r2SCAN+rVV10 predicts that octafluorocyclobutane adsorbed on Si(100)-(2×1), with one F on each dimer atom (coverage 0.85 per nm², intact) has a minimum non-bonding separation of adsorbate C from surface F of 2.82 Å and a largest change in carbon-fluorine bond length on adsorption of 0.015 Å.
r2SCAN+rVV10 predicts that CO adsorbed on fluorinated α-Al2O3(0001), with 15.3 bridging F per nm² (coverage 0.73 per nm², intact) has a minimum non-bonding separation of adsorbate C from surface F of 3.06 Å and a largest change in carbon-oxygen bond length on adsorption of 0.000 Å.